DFT results

Pd6ZnSb2 (P-62m); r2SCAN meta-GGA; nearest neighbours (Pd–Zn) 2.54 Å; nearest neighbours (Pd–Sb) 2.62 Å
Sc$_{2}$IrCu (P4/mmm, #123); r2SCAN meta-GGA; interband ε2 (0.5 eV) 38; interband ε2 (0.75 eV) 30; interband ε2 (1 eV) 29; interband ε2 (1.25 eV) 24; interband ε2 (1.5 eV) 19; interband ε2 (2 eV) 9.7
Sc$_{8}$Sb$_{3}$PTe$_{4}$ (R-3m, #166); r2SCAN meta-GGA; permittivity at 633 nm (ε1) 6.4; permittivity at 633 nm (ε2) 9.6
Mg$_{15}$Ag (P-6m2, #187); r2SCAN meta-GGA; shear modulus 24.2 GPa; Young's modulus 61.0 GPa; Poisson ratio 0.26; density 2.24 g/cm³; hydrostatic bulk modulus 42.2 GPa; universal anisotropy index 0.04
MgCoSi (P4/nmm, #129); r2SCAN meta-GGA (remark: metallic, and in good metals electrons carry most of the heat); bulk over shear modulus 1.70; longitudinal sound speed 6.86 km/s; transverse sound speed 3.94 km/s; mean sound speed 4.37 km/s; Debye temperature 535 K; minimum lattice thermal conductivity 1.4 W/(m K)
NaPb$_{2}$NpO$_{6}$ (P2$_{1}$/c, #14); r2SCAN meta-GGA; calculated least direct gap 1.05 eV; calculated band gap with spin-orbit coupling 0.82 eV
face-centered cubic Zr; r2SCAN meta-GGA; bulk modulus 90 GPa; vs experimental value: Zr (P63/mmc): bulk modulus = 94.9 GPa (298 K)
RuV3S6 (P-1); r2SCAN meta-GGA; volume 16.4 Å³/atom
C$_{20}$H$_{22}$B$_{2}$N$_{2}$O$_{14}$ (P-1, #2); r2SCAN+rVV10 shifted to the HSE06 gap; onset of direct absorption at 1 per μm 4.06 eV; calculated onset above band gap 0.43 eV; onset of direct absorption at 10 per μm 4.10 eV; direct absorption at 589 nm 0.00 per μm; efficiency of an ideal solar cell 0.5 μm thick by direct absorption 0.0 %
Sc$_{2}$Au$_{3}$Zn (P-3m1, #164); r2SCAN meta-GGA; interband ε2 (0.5 eV) 170; interband ε2 (0.75 eV) 56; interband ε2 (1 eV) 28; interband ε2 (1.25 eV) 17; interband ε2 (1.5 eV) 12; interband ε2 (2 eV) 8.6
Cs2TeS (Pnma); r2SCAN+rVV10; mean Bader charge (Cs) 0.76 e; mean Bader charge (Te) -0.47 e; mean Bader charge (S) -1.04 e
Y4RhPd3 (Pmm2); r2SCAN meta-GGA; colour CIELAB (L*) 77; colour CIELAB (a*) 0.00; colour CIELAB (b*) 4; colour CIELAB (C*) 4
GaCr2Se4 (Fd-3m); r2SCAN + spin-orbit coupling; spin magnetisation 0.52 T
La$_{3}$Y$_{2}$Ga$_{3}$O$_{12}$ (Ia-3d, #230); r2SCAN meta-GGA; bulk modulus 141 GPa
CsGaNpBr$_{6}$ (P312, #149); r2SCAN+U; mean Bader basin volume (Cs) 41.3 Å³; mean Bader basin volume (Ga) 24.1 Å³; mean Bader basin volume (Np) 19.8 Å³; mean Bader basin volume (Br) 42.6 Å³
Mg6AuZn5 (P2/m); r2SCAN meta-GGA; nearest neighbours (Mg–Au) 2.80 Å; nearest neighbours (Mg–Zn) 2.80 Å
LaPd$_{2}$Ge$_{3}$ (I4/mmm, #139); r2SCAN meta-GGA; colour CIELAB (L*) 76; colour CIELAB (a*) -1; colour CIELAB (b*) 2; colour CIELAB (C*) 2
C$_{14}$H$_{40}$Si$_{6}$ (P-1, #2); r2SCAN+rVV10; electron density of states mass 0.71 m_e; effective density of conduction states at 300 K 1.5e+19 per cm³; distance to the next conduction band 0.82 eV; hole mass 4.5 m_e; hole density of states mass 6.0 m_e; effective density of valence states at 300 K 3.7e+20 per cm³
Fe$_{11}$Ge$_{5}$ (P4/mmm, #123); r2SCAN meta-GGA; mean Bader charge (Fe) 0.18 e; mean Bader charge (Ge) -0.40 e
AcSiS$_{3}$ (P2$_{1}$/c, #14); r2SCAN + spin-orbit coupling; valence spin splitting 0.00 meV; valence spin splitting coefficient α 0.00 eV Å; conduction spin splitting 0.00 meV; conduction spin splitting coefficient α 0.00 eV Å
AgPb$_{2}$Cl$_{5}$ (C2/c, #15); HSE06 hybrid DFT; calculated band gap 3.51 eV
ScGaGe$_{2}$ (I4/mmm, #139); r2SCAN meta-GGA; width of hyperbolic range 0.00 eV; mean interband ε2 from 800 to 2500 nm 54
C$_{6}$H$_{14}$CuN$_{4}$O$_{12}$ (P-1, #2); r2SCAN+rVV10; elastic constant (C11) 56.0 GPa; elastic constant (C12) 26.7 GPa; elastic constant (C13) 24.0 GPa; elastic constant (C22) 28.3 GPa; elastic constant (C23) 20.2 GPa; elastic constant (C33) 75.8 GPa
Ca$_{2}$NiAuN (P4/mmm, #123); r2SCAN meta-GGA; interband ε2 (3 eV) 7.4; interband ε2 (5 eV) 4.6
Ca$_{6}$Rh$_{2}$N (P2$_{1}$/c, #14); r2SCAN meta-GGA; shear modulus 19.2 GPa; Young's modulus 49.8 GPa; Poisson ratio 0.30; density 3.38 g/cm³; hydrostatic bulk modulus 41.0 GPa; universal anisotropy index 0.39
FrAmCl$_{6}$ (R-3m, #166); r2SCAN+rVV10; hole mass (in the ab plane) 3.2 m_e; hole mass (along c) 49 m_e
CsCoCl$_{3}$·2H$_{2}$O (Pcca, #54); HSE06 hybrid DFT; sizes of the largest moments within atomic spheres (Co) 2.62 μB; vs experimental value: ordered moment = 2.5 μB (for Co, neutron scattering)
Ca$_{2}$AgGa$_{3}$Ge$_{4}$ (P-4m2, #115); r2SCAN meta-GGA; density 5.50 g/cm³
Pb$_{2}$IrF$_{8}$ (C2/m, #12); HSE06 hybrid DFT; sizes of the largest moments within atomic spheres (Ir) 0.53 μB
Sr$_{2}$PbMnCl$_{8}$ (P2/m, #10); r2SCAN+U+rVV10; net moment 0.00 μB/atom
Sr$_{2}$PdSi$_{3}$ (P6/mmm, #191); r2SCAN meta-GGA; nearest neighbours (Si–Si) 2.39 Å; nearest neighbours (Pd–Si) 2.43 Å; nearest neighbours (Sr–Si) 3.31 Å; nearest neighbours (Sr–Pd) 3.32 Å
NbRhGe (Pnma, #62); r2SCAN meta-GGA; nearest neighbours (Rh–Ge) 2.44 Å; nearest neighbours (Nb–Ge) 2.71 Å